Computed values

Q: What does ωB97M-V//r²SCAN+rVV10 give for (ethylcyclopentadienyl)(pyrrolyl)ruthenium adsorbed on a full inhibitor layer of bis(dimethylamino)dimethylsilane (bound by SiMe2(NMe2)2 + H* → SiC4H12N* + C2H7N; 2.1 per nm²) on amorphous SiO2 surface bearing 4.1 OH groups per nm² (1.45 nm² surface unit cell) (remark: not checked against measurements; one patch of a glass that a learned potential made; the slab has a lower form)?
A: The molecular adsorption energy (negative if bound) is -0.82 eV.